First-principles data

- cubic rubidium magnesium chloride: r²SCAN lattice constant a 5.005 angstrom